Computed values

- wurtzite aluminum nitride, C_N–Y_Al, q = +3, point group C1: RPBE at r2SCAN's lattice (remark: the structure may be metastable in r2SCAN) C–N bond length at the defect 1.411 Å